Relaxed structures from a DFT study of a Si vacancy near the interface of Si3N4 on Si(111)

They can include metastable forms and reference structures, such as a clean host or a free molecule. Learned potentials proposed many of the starting structures, and made any amorphous part.

A periodic cell (H25N83Si171, charge +2), relaxed in r2SCAN:
279
Lattice="11.5491 0 0 0 13.3358 0 -0.9832 0.6514 26.3475" pbc="T T T"
Si 1.602 3.396 0.498
Si 7.417 6.508 0.459
Si 11.129 6.688 0.484
Si 3.606 6.937 0.578
Si 11.216 0.318 0.73
Si 5.264 3.606 0.698
Si 1.784 10.189 0.673
Si 5.684 10.219 0.72
Si 3.485 0.194 0.764
Si 9.312 10.243 0.928
Si 9.338 3.39 0.998
Si 7.48 0.195 1.149
Si 1.632 5.694 1.19
Si 11.308 9.006 1.264
Si 7.466 8.859 1.389
Si 5.428 5.763 1.534
Si 3.681 9.113 1.475
Si 1.567 12.406 1.495
Si 3.475 2.389 1.573
Si 7.247 2.489 1.608
Si 9.305 5.663 1.613
Si 5.456 12.418 1.555
Si 11.315 2.416 1.724
Si 9.421 12.428 1.801
Si 1.647 5.69 3.68
Si 11.302 9.017 3.722
Si 7.426 8.988 3.794
Si 3.617 9.075 3.84
Si 3.534 2.394 3.921
Si 5.481 5.75 3.903
Si 1.611 12.406 3.872
Si 5.463 12.424 3.9
Si 7.356 2.428 3.953
Si 11.282 2.386 4.036
Si 9.313 5.704 3.967
Si 9.402 12.398 4.082
Si 1.672 7.907 4.531
Si 9.372 7.951 4.622
Si 3.551 11.3 4.647
Si 7.398 11.256 4.604
Si 5.457 1.299 4.732
Si 3.54 4.618 4.657
Si 11.293 4.628 4.68
Si 5.502 7.961 4.683
Si 11.307 11.216 4.682
Si 1.649 1.264 4.758
Si 9.301 1.312 4.75
Si 7.362 4.618 4.766
Si 1.668 7.903 6.919
Si 9.343 7.939 6.984
Si 5.486 7.963 7.036
Si -0.263 11.273 7.021
Si 3.564 11.318 7.007
Si 7.385 11.286 6.98
Si 1.648 1.28 7.109
Si 5.474 1.301 7.093
Si 9.3 1.289 7.099
Si 3.552 4.59 7.057
Si 7.353 4.596 7.134
Si 11.261 4.601 7.058
Si 1.663 10.137 7.69
Si 9.322 10.175 7.709
Si -0.267 6.831 7.751
Si 3.577 6.81 7.802
Si 7.4 6.842 7.803
Si 5.47 10.197 7.804
Si 11.249 13.518 7.838
Si 1.631 3.5 7.905
Si 9.303 3.501 7.877
Si 3.577 13.528 7.89
Si 7.372 13.496 7.879
Si 5.429 3.475 8.009
Si 1.659 10.143 9.999
Si 9.318 10.18 10.03
Si -0.278 6.823 10.093
Si 7.381 6.83 10.148
Si 9.247 3.485 10.245
Si 3.599 6.787 10.171
Si 5.463 10.203 10.166
Si -0.295 13.554 10.206
Si 1.597 3.5 10.304
Si 7.373 13.499 10.277
Si 3.574 13.555 10.263
Si 5.402 3.431 10.483
Si -0.285 9.076 10.706
Si 3.533 9.027 10.829
Si 7.413 9.073 10.84
Si 1.655 12.351 10.802
Si 9.32 5.742 10.875
Si 9.341 12.366 10.88
Si 1.639 5.764 10.974
Si -0.374 2.462 11.097
Si 5.513 5.715 11.113
Si 5.443 12.385 11.11
Si 7.393 2.339 11.243
Si 3.371 2.339 11.395
Si -0.273 9.088 12.989
Si 3.47 9.061 13.139
Si 1.682 12.427 13.105
Si 9.348 5.833 13.192
Si 7.406 9.1 13.153
Si 9.386 12.343 13.198
Si 1.716 5.84 13.349
Si -0.252 2.629 13.507
Si 5.644 5.762 13.538
Si 5.374 12.306 13.539
Si 1.796 1.424 13.648
Si 7.549 2.337 13.725
Si 9.378 8.079 13.9
Si -0.183 11.264 13.891
Si 5.433 8.144 14.01
Si 7.466 11.267 14.044
Si 3.637 4.709 14.124
Si 1.541 8.097 14.094
Si -0.266 5.073 14.233
Si 3.38 11.133 14.179
Si 9.659 1.034 14.32
Si 7.661 4.691 14.387
Si 5.715 1.03 14.576
N 2.212 1.354 15.342
H 7.621 11.071 15.516
N 3.555 3.819 15.553
N 9.703 8.252 15.608
N 5.422 8.762 15.617
N 0.18 11.215 15.611
H 2.164 0.394 15.679
N -0.53 5.888 15.846
N 1.062 8.44 15.808
N 3.02 10.485 15.821
N 9.938 13.58 15.881
H 9.373 9.127 16.006
N 4.843 1.157 16.096
N 8.101 4.885 16.072
Si 3.419 2.194 16.199
H 6.222 8.482 16.182
Si -0.406 7.64 16.339
Si 1.355 10.118 16.337
H 8.041 2.066 16.54
H -0.349 3.144 16.606
Si 4.335 9.616 16.639
N 7.071 2.332 16.662
Si 9.735 5.034 16.681
Si -0.474 12.405 16.676
N 10.244 3.384 16.84
Si 7.088 3.992 17.244
Si 3.989 4.361 17.221
Si 8.875 13.295 17.228
N 7.131 13.038 17.257
Si 6.024 1.175 17.41
N 5.585 4.601 17.445
H 3.234 7.677 17.486
H 1.946 5.433 17.631
H 8.234 7.838 17.551
H 3.579 12.437 17.605
N 5.266 10.602 17.676
N 9.785 11.892 17.698
N 0.799 13.056 17.662
N 3.252 2.813 17.781
N 3.684 8.538 17.782
H 0.744 0.706 17.886
N 2.897 5.485 17.98
N 1.008 10.429 18.026
Si 6.663 11.526 18.039
N 10.871 8.17 18.058
N 9.634 5.808 18.208
Si 9.673 2.74 18.317
N 9.38 1.068 18.419
Si 9.315 7.433 18.441
N 7.898 10.376 18.529
N 3.279 12.17 18.537
N 8.165 3.622 18.616
Si 1.614 11.949 18.718
N 5.148 1.451 18.997
H 10.124 5.365 18.979
Si 0.12 9.351 19.056
H 0.2 3.497 19.192
Si 4.511 11.172 19.205
Si 9.296 11.213 19.166
Si 4.464 8.387 19.293
Si 3.745 2.549 19.395
N 6.157 8.128 19.353
H 7.341 1.063 19.531
N -0.592 2.925 19.452
N 5.94 12.101 19.472
Si 3.065 5.573 19.703
Si 7.373 9.267 19.68
Si 8.704 0.677 19.948
H 1.741 1.455 19.94
N 8.5 7.786 20.013
N 10.378 10.15 20.027
N 3.716 7.114 20.099
N 4.056 4.153 20.206
Si 7.79 4.191 20.164
Si 5.599 13.605 20.172
N 6.596 5.425 20.251
N 4.17 9.818 20.266
N 8.633 12.34 20.317
N 2.443 1.987 20.449
N 1.223 9.009 20.353
N 1.529 11.972 20.445
N 1.531 6.11 20.517
Si 6.838 7.021 20.465
Si 2.228 7.683 20.825
H 9.091 7.89 20.848
N 9.281 4.538 20.929
Si 10.381 3.172 21.034
N 9.167 1.835 21.146
N 6.768 3.25 21.212
Si 5.493 4.418 21.192
N 7.222 9.949 21.215
N 4.394 12.937 21.251
Si 1.384 10.493 21.382
N 6.575 0.673 21.564
Si 2.79 12.509 21.624
Si 7.77 11.556 21.727
N 0.358 3.92 21.787
Si 10.239 10.099 21.807
Si 0.677 5.582 21.902
Si 7.607 1.982 21.972
Si 3.795 9.649 22.041
N 6.534 7.365 22.133
Si 2.068 1.984 22.184
N 2.766 10.936 22.342
N 2.766 8.249 22.369
Si 9.425 5.057 22.521
N -0.829 6.211 22.529
N 0.177 10.435 22.531
Si 6.623 8.985 22.552
N 9.147 11.174 22.611
Si 5.505 13.143 22.57
N 2.429 13.698 22.737
N 5.173 5.001 22.839
N 9.625 8.701 22.77
N 6.557 11.908 23.013
H 2.632 5.506 23.074
N 5.103 9.565 23.07
N 0.597 1.928 23.182
N 3.326 2.714 23.222
N 8.05 5.518 23.318
N 1.71 5.897 23.272
N 9.953 3.617 23.38
Si 6.449 6.12 23.381
Si 0.106 3.536 23.493
N 7.81 1.92 23.664
Si 10.499 7.479 23.666
Si 1.997 7.553 23.778
Si 8.926 9.93 23.808
Si 3.294 1.093 24.01
Si 4.38 3.871 23.986
N 4.96 13.926 23.995
N 0.446 8.211 24.139
N 7.307 9.543 24.087
Si 5.965 10.668 24.081
Si 0.22 9.951 24.195
Si 6.351 1.548 24.556
Si 9.125 2.681 24.581
Si 0.583 1.71 24.891
N 5.598 3.01 24.853
N 10.197 10.178 24.917
Si 8.348 5.713 25.003
H 3.933 7.939 24.99
H 2.069 11.173 25.005
N 9.681 6.881 25.139
N 0.628 3.495 25.165
H 6.277 3.687 25.199
N 6.72 6.455 25.151
N 2.971 7.676 25.183
H 4.95 12.269 25.224
N 10.346 1.475 25.348
H 3.293 5.536 25.322
N 1.156 10.837 25.286
H 10.157 11.111 25.314
N 2.164 1.001 25.37
N 3.855 4.696 25.383
N 5.066 11.267 25.382
N 8.545 4.047 25.593
H 7.656 13.344 25.599
H 8.142 11.285 25.837
N 7.056 0.781 25.86

A periodic cell (H25N83Si171, charge +2), relaxed in r2SCAN:
279
Lattice="11.5491 0 0 0 13.3358 0 -0.9832 0.6514 26.3475" pbc="T T T"
Si 7.406 6.514 0.433
Si 1.601 3.397 0.495
Si 11.12 6.696 0.47
Si 3.602 6.953 0.591
Si 3.483 0.197 0.748
Si 11.202 0.318 0.734
Si 5.266 3.622 0.669
Si 1.772 10.199 0.671
Si 5.675 10.222 0.718
Si 9.306 10.257 0.923
Si 9.347 3.388 0.971
Si 7.47 0.203 1.146
Si 1.627 5.708 1.174
Si 11.303 9.02 1.269
Si 7.464 8.87 1.381
Si 3.485 2.397 1.548
Si 5.43 5.776 1.52
Si 3.673 9.134 1.484
Si 1.565 12.417 1.493
Si 5.451 12.421 1.549
Si 7.254 2.502 1.591
Si 9.302 5.671 1.573
Si 11.319 2.422 1.717
Si 9.413 12.439 1.806
Si 1.667 5.737 3.662
Si 11.322 9.059 3.723
Si 7.446 9.021 3.786
Si 3.634 9.12 3.85
Si 3.56 2.426 3.899
Si 7.385 2.462 3.939
Si 9.346 5.749 3.918
Si 5.514 5.787 3.885
Si 1.632 12.44 3.871
Si 5.481 12.449 3.893
Si 11.307 2.421 4.029
Si 9.422 12.432 4.087
Si 1.692 7.955 4.537
Si 3.564 4.661 4.613
Si 11.314 4.673 4.645
Si 9.396 7.99 4.608
Si 7.419 11.288 4.604
Si 1.676 1.299 4.746
Si 5.482 1.327 4.708
Si 7.418 4.667 4.718
Si 5.523 7.998 4.672
Si 3.57 11.346 4.668
Si 11.331 11.256 4.695
Si 9.329 1.348 4.751
Si 1.705 7.977 6.931
Si -0.251 4.67 7.015
Si 3.593 4.657 6.999
Si 5.52 8.016 7.025
Si 9.385 7.998 6.972
Si -0.227 11.328 7.04
Si 7.419 11.328 6.981
Si 3.599 11.395 7.037
Si 1.686 1.332 7.097
Si 5.519 1.343 7.063
Si 9.346 1.336 7.104
Si 7.453 4.673 7.067
Si -0.227 6.892 7.745
Si 1.703 10.214 7.736
Si 9.359 10.225 7.722
Si 1.662 3.568 7.828
Si 5.53 3.564 7.837
Si 3.611 6.863 7.785
Si 7.445 6.906 7.783
Si 5.501 10.247 7.809
Si -0.252 0.236 7.858
Si 7.413 0.204 7.869
Si 3.617 0.282 7.927
Si 9.373 3.552 7.875
Si -0.227 6.91 10.089
Si 7.45 6.923 10.128
Si 9.362 10.244 10.052
Si 1.719 10.258 10.06
Si -0.234 0.279 10.238
Si 1.65 3.619 10.199
Si 5.587 3.598 10.214
Si 3.646 6.834 10.152
Si 5.498 10.259 10.171
Si 3.639 0.378 10.322
Si 9.373 3.538 10.26
Si 7.412 13.54 10.264
Si -0.231 9.156 10.728
Si 3.575 9.067 10.833
Si 9.377 5.81 10.858
Si 7.452 9.142 10.868
Si 9.387 12.426 10.893
Si 1.732 12.488 10.905
Si 1.674 5.834 10.97
Si 7.447 2.408 11.136
Si -0.232 2.507 11.138
Si 3.614 2.716 11.118
Si 5.601 5.79 11.057
Si 5.464 12.446 11.11
Si -0.206 9.054 13.014
Si 3.498 9.004 13.144
Si 9.386 5.844 13.174
Si 7.367 9.058 13.191
Si 9.404 12.295 13.21
Si 1.762 12.497 13.239
Si 3.675 3.887 13.342
Si 1.841 5.634 13.346
Si 5.572 5.54 13.491
Si 5.341 12.357 13.521
Si 7.463 2.33 13.602
Si -0.184 2.597 13.594
Si 9.392 8.086 13.89
Si -0.128 11.258 13.906
Si 5.399 7.967 14.016
Si 7.417 11.271 14.039
Si 1.599 7.959 14.091
Si 1.815 1.387 14.227
Si -0.23 5.036 14.193
Si 3.408 11.074 14.181
Si 9.609 1.001 14.312
Si 7.698 4.633 14.305
Si 5.209 1.249 14.417
N 3.571 2.357 14.434
H 7.587 11.085 15.511
N 9.718 8.212 15.608
N 5.37 8.587 15.637
N 0.198 11.188 15.644
H 7.171 2.017 15.784
N -0.482 5.844 15.826
N 1.084 8.378 15.806
N 3.03 10.419 15.823
N 1.918 1.274 15.943
N 9.9 13.542 15.881
N 8.201 4.726 15.997
H 9.398 9.087 16.015
N 4.861 1.019 16.154
H 6.113 8.223 16.233
Si 3.422 1.95 16.259
Si -0.391 7.59 16.323
Si 1.368 10.056 16.335
H 1.385 0.707 16.617
Si 4.323 9.521 16.629
H -0.213 3.111 16.704
Si 9.807 4.959 16.652
Si -0.555 12.33 16.684
N 7.191 2.172 16.792
N 10.379 3.351 16.928
Si 7.231 3.862 17.2
Si 8.823 13.307 17.219
N 5.748 4.601 17.31
N 7.112 12.948 17.299
Si 6.038 1.046 17.416
H 2.153 5.414 17.451
H 3.218 7.621 17.513
H 8.199 7.81 17.527
H 3.499 12.336 17.535
N 3.382 2.898 17.693
N 5.236 10.531 17.669
N 9.694 11.844 17.674
N 3.654 8.488 17.808
N 0.619 13.015 17.802
Si 4.267 4.393 17.869
N 2.975 5.522 18.029
N 1.016 10.351 18.033
Si 6.635 11.446 18.043
N 10.858 8.12 18.055
N 9.61 5.767 18.162
Si 9.723 2.661 18.34
H 0.159 13.743 18.349
Si 9.291 7.394 18.397
N 9.428 0.991 18.46
N 7.865 10.31 18.533
N 3.221 12.127 18.49
N 8.22 3.553 18.623
Si 1.561 11.887 18.728
H 10.124 5.355 18.934
N 5.104 1.373 18.993
Si 0.09 9.308 19.052
Si 4.455 11.127 19.165
Si 9.251 11.169 19.152
Si 3.705 2.418 19.34
H 0.137 3.514 19.3
Si 4.431 8.367 19.317
N 6.121 8.085 19.369
H 7.332 1.031 19.509
N -0.567 2.824 19.538
N 5.888 12.037 19.466
Si 2.959 5.631 19.735
Si 7.344 9.219 19.685
H 1.538 1.805 19.859
Si 8.687 0.624 19.953
N 4.128 4.165 19.953
N 8.482 7.741 19.991
N 10.348 10.121 20.018
Si 7.827 4.15 20.143
N 6.624 5.387 20.21
N 3.675 7.112 20.158
Si 5.567 13.536 20.173
N 4.125 9.802 20.271
N 8.582 12.289 20.313
N 2.382 1.999 20.4
N 1.175 8.988 20.379
N 1.501 11.938 20.447
Si 6.838 6.986 20.457
N 1.48 6.11 20.555
H 9.083 7.85 20.817
N 9.301 4.5 20.926
Si 2.187 7.697 20.873
Si 10.356 3.096 21.114
Si 5.531 4.389 21.139
N 9.137 1.769 21.167
N 6.774 3.21 21.173
N 7.194 9.903 21.217
N 4.355 12.919 21.249
Si 1.354 10.475 21.398
N 6.541 0.636 21.55
Si 2.75 12.497 21.612
Si 7.737 11.512 21.721
N 0.408 3.888 21.822
Si 10.211 10.076 21.799
Si 7.58 1.931 21.962
Si 0.668 5.56 21.958
Si 3.768 9.652 22.05
N 6.514 7.325 22.121
Si 2.004 1.995 22.165
N 2.73 8.264 22.398
N 2.737 10.935 22.357
Si 9.407 5.031 22.514
N 0.141 10.428 22.536
N -0.843 6.173 22.556
Si 6.595 8.946 22.553
N 9.115 11.142 22.606
Si 5.471 13.115 22.566
N 2.396 13.71 22.697
N 5.147 4.961 22.77
N 9.604 8.672 22.76
N 6.522 11.876 23.002
H 2.63 5.521 23.121
N 5.078 9.532 23.073
N 0.548 1.884 23.184
N 3.287 2.713 23.186
N 9.934 3.548 23.315
N 8.03 5.481 23.303
N 1.706 5.91 23.304
Si 6.429 6.085 23.361
Si 0.091 3.499 23.509
N 7.774 1.894 23.652
Si 10.477 7.464 23.67
Si 1.975 7.567 23.808
Si 8.9 9.899 23.802
Si 3.26 1.086 23.979
Si 4.351 3.857 23.953
N 4.924 13.913 23.977
N 0.416 8.206 24.148
N 7.282 9.51 24.084
Si 5.943 10.64 24.08
Si 0.187 9.947 24.2
Si 6.317 1.527 24.548
Si 9.1 2.642 24.56
N 5.563 2.993 24.821
Si 0.55 1.674 24.894
N 10.164 10.159 24.914
Si 8.329 5.696 24.993
H 3.906 8.02 24.994
H 2.037 11.176 24.987
N 6.696 6.429 25.123
N 9.653 6.874 25.128
N 0.604 3.47 25.163
H 6.231 3.67 25.188
N 2.962 7.703 25.196
H 4.926 12.252 25.207
N 2.147 0.987 25.349
N 10.316 1.451 25.339
N 3.862 4.715 25.344
H 3.328 5.574 25.29
N 1.129 10.839 25.279
H 10.113 11.089 25.313
N 5.044 11.251 25.372
N 8.554 4.027 25.56
H 7.636 13.338 25.594
H 8.136 11.301 25.831
N 7.028 0.77 25.852

A periodic cell (H25N83Si171, charge +3, net moment 1 μB), relaxed in r2SCAN:
279
Lattice="11.5491 0 0 0 13.3358 0 -0.9832 0.6514 26.3475" pbc="T T T"
Si 7.417 6.492 0.449
Si 1.6 3.387 0.486
Si 11.126 6.677 0.472
Si 3.599 6.927 0.564
Si 11.201 0.309 0.723
Si 5.251 3.603 0.678
Si 1.781 10.173 0.658
Si 5.684 10.214 0.713
Si 3.474 0.184 0.755
Si 9.308 10.234 0.922
Si 9.323 3.381 1.004
Si 7.472 0.186 1.147
Si 1.638 5.686 1.194
Si 11.311 8.998 1.259
Si 7.471 8.85 1.398
Si 5.44 5.759 1.537
Si 3.694 9.107 1.478
Si 1.567 12.4 1.506
Si 3.481 2.384 1.576
Si 7.243 2.481 1.625
Si 9.317 5.66 1.626
Si 5.452 12.413 1.562
Si 11.327 2.413 1.726
Si 9.421 12.418 1.8
Si 1.643 5.682 3.678
Si 11.298 9.008 3.715
Si 7.422 8.978 3.795
Si 3.611 9.066 3.838
Si 3.529 2.385 3.92
Si 5.477 5.742 3.901
Si 1.603 12.397 3.876
Si 5.454 12.416 3.903
Si 7.347 2.423 3.963
Si 11.274 2.38 4.033
Si 9.309 5.7 3.972
Si 9.394 12.39 4.079
Si 1.67 7.901 4.536
Si 9.375 7.949 4.631
Si 7.395 11.248 4.608
Si 5.454 1.292 4.744
Si 3.539 4.613 4.66
Si 11.296 4.624 4.686
Si 5.502 7.955 4.686
Si 11.304 11.206 4.686
Si 3.548 11.293 4.655
Si 1.647 1.258 4.763
Si 9.299 1.304 4.756
Si 7.362 4.616 4.776
Si 1.663 7.896 6.922
Si 9.341 7.933 6.989
Si 5.481 7.952 7.035
Si 3.556 11.308 7.011
Si 7.378 11.276 6.98
Si 11.278 11.266 7.023
Si 1.64 1.273 7.111
Si 5.465 1.293 7.1
Si 9.295 1.28 7.102
Si 3.546 4.582 7.057
Si 7.348 4.591 7.139
Si 11.259 4.594 7.061
Si 1.657 10.129 7.694
Si 9.318 10.17 7.715
Si -0.269 6.825 7.757
Si 3.573 6.802 7.804
Si 7.398 6.837 7.807
Si 5.464 10.185 7.801
Si 11.245 13.51 7.842
Si 1.629 3.492 7.912
Si 9.302 3.494 7.876
Si 3.569 13.519 7.891
Si 7.368 13.486 7.876
Si 5.424 3.471 8.011
Si 1.649 10.136 10.003
Si 9.313 10.172 10.035
Si -0.28 6.813 10.098
Si 9.252 3.479 10.242
Si 3.593 6.778 10.171
Si 7.378 6.823 10.15
Si 5.456 10.181 10.157
Si -0.301 13.547 10.209
Si 1.595 3.488 10.31
Si 3.561 13.541 10.259
Si 7.365 13.477 10.268
Si 5.383 3.429 10.477
Si -0.291 9.067 10.71
Si 3.523 9.016 10.828
Si 7.408 9.064 10.841
Si 1.644 12.341 10.808
Si 9.317 5.735 10.876
Si 9.337 12.358 10.884
Si 1.639 5.753 10.977
Si -0.375 2.452 11.105
Si 5.509 5.711 11.114
Si 5.43 12.362 11.086
Si 7.38 2.329 11.193
Si 3.372 2.317 11.393
Si -0.285 9.087 12.992
Si 3.458 9.049 13.138
Si 1.669 12.424 13.113
Si 9.343 5.826 13.191
Si 7.398 9.101 13.154
Si 9.379 12.352 13.202
Si 1.711 5.842 13.35
Si -0.254 2.634 13.514
Si 5.652 5.768 13.539
Si 5.351 12.255 13.499
Si 7.541 2.319 13.64
Si 1.793 1.416 13.664
Si 9.369 8.075 13.903
Si -0.199 11.264 13.9
Si 5.426 8.148 14.011
Si 7.463 11.272 14.044
Si 3.643 4.747 14.143
Si 1.528 8.097 14.097
Si -0.267 5.071 14.233
Si 3.356 11.116 14.177
Si 9.654 1.045 14.325
Si 7.659 4.675 14.381
Si 5.641 0.996 14.473
N 2.229 1.366 15.349
N 3.576 3.834 15.55
H 7.599 11.08 15.516
N 9.691 8.246 15.608
N 5.411 8.761 15.617
N 0.16 11.219 15.617
H 2.123 0.426 15.729
H 7.219 2.148 15.817
N -0.531 5.89 15.836
N 1.049 8.443 15.806
N 3.007 10.481 15.82
N 9.917 13.594 15.877
N 4.892 1.179 16.048
H 9.355 9.117 16.011
N 8.11 4.841 16.059
Si 3.451 2.205 16.185
H 6.207 8.476 16.185
Si -0.416 7.639 16.34
Si 1.338 10.121 16.338
Si 4.32 9.609 16.642
H -0.288 3.199 16.699
Si 9.741 5.022 16.671
Si -0.51 12.413 16.68
N 7.202 2.274 16.826
N 10.274 3.388 16.832
Si 4.024 4.365 17.226
Si 8.833 13.353 17.221
Si 7.118 3.963 17.272
N 7.103 13.016 17.264
Si 6.029 1.155 17.419
N 5.62 4.614 17.435
H 3.223 7.666 17.489
H 8.219 7.841 17.55
H 1.967 5.416 17.619
H 3.569 12.425 17.602
N 5.252 10.592 17.681
N 9.743 11.915 17.686
N 0.778 13.058 17.66
N 3.288 2.81 17.771
N 3.673 8.529 17.783
H 0.672 0.694 17.931
N 2.914 5.477 17.979
N 1 10.426 18.026
Si 6.653 11.51 18.045
N 10.86 8.169 18.055
N 9.626 5.809 18.191
Si 9.647 2.728 18.286
N 9.406 1.056 18.443
Si 9.303 7.431 18.434
N 7.891 10.366 18.531
N 3.267 12.167 18.535
N 8.174 3.636 18.648
Si 1.599 11.95 18.713
N 5.152 1.435 18.996
H 10.109 5.36 18.963
Si 0.108 9.349 19.054
H 0.18 3.52 19.158
Si 4.497 11.164 19.205
Si 9.283 11.22 19.155
Si 4.456 8.381 19.293
Si 3.752 2.54 19.391
N -0.6 2.933 19.42
N 6.15 8.124 19.358
H 7.354 1.062 19.543
N 5.931 12.082 19.483
Si 3.066 5.565 19.703
Si 7.369 9.261 19.684
H 1.732 1.467 19.927
Si 8.72 0.672 19.956
N 8.493 7.778 20.012
N 10.369 10.155 20.022
N 3.711 7.108 20.102
N 4.058 4.143 20.206
Si 7.791 4.196 20.185
Si 5.602 13.592 20.175
N 6.591 5.421 20.264
N 4.156 9.811 20.268
N 8.625 12.334 20.323
N 2.442 1.982 20.442
N 1.212 9.003 20.353
N 1.523 11.97 20.443
N 1.528 6.1 20.515
Si 6.831 7.018 20.466
Si 2.22 7.677 20.82
H 9.088 7.878 20.843
N 9.284 4.535 20.943
Si 10.383 3.171 20.997
N 9.178 1.833 21.16
N 6.769 3.247 21.224
Si 5.491 4.409 21.194
N 7.218 9.943 21.221
N 4.389 12.941 21.257
Si 1.376 10.49 21.377
N 6.575 0.669 21.57
Si 2.785 12.505 21.62
Si 7.764 11.553 21.725
N 0.345 3.91 21.785
Si 10.229 10.101 21.8
Si 0.671 5.574 21.897
Si 7.612 1.976 21.973
Si 3.786 9.645 22.039
N 6.528 7.361 22.137
Si 2.061 1.978 22.176
N 2.757 10.932 22.342
N 2.757 8.243 22.367
Si 9.428 5.048 22.532
N -0.831 6.207 22.53
N 0.168 10.433 22.527
Si 6.616 8.98 22.553
N 9.14 11.171 22.615
Si 5.501 13.141 22.572
N 2.421 13.693 22.736
N 5.166 4.994 22.842
N 9.62 8.698 22.77
N 6.551 11.903 23.018
H 2.628 5.504 23.067
N 5.093 9.558 23.074
N 0.59 1.921 23.182
N 3.317 2.709 23.223
N 8.045 5.51 23.319
N 1.704 5.886 23.272
N 9.952 3.635 23.423
Si 6.443 6.114 23.374
Si 0.099 3.528 23.49
N 7.802 1.926 23.672
Si 10.494 7.476 23.659
Si 1.987 7.546 23.768
Si 8.919 9.925 23.805
Si 3.29 1.088 24.003
Si 4.371 3.867 23.981
N 4.955 13.923 24.001
N 0.438 8.206 24.144
N 7.3 9.537 24.092
Si 5.959 10.663 24.078
Si 0.21 9.945 24.185
Si 6.341 1.55 24.557
Si 9.114 2.682 24.588
Si 0.579 1.702 24.886
N 5.582 3.01 24.869
N 10.191 10.177 24.92
Si 8.341 5.706 24.998
H 3.917 7.963 24.982
H 2.057 11.182 24.99
N 9.675 6.873 25.138
N 0.634 3.483 25.166
H 6.268 3.689 25.198
N 6.714 6.447 25.153
N 2.963 7.672 25.179
H 4.941 12.265 25.22
H 3.287 5.546 25.309
N 1.153 10.83 25.281
H 10.154 11.119 25.293
N 2.158 0.991 25.369
N 10.34 1.473 25.355
N 3.839 4.698 25.375
N 5.064 11.263 25.384
N 8.525 4.043 25.609
H 7.644 13.345 25.594
H 8.131 11.275 25.835
N 7.049 0.783 25.863
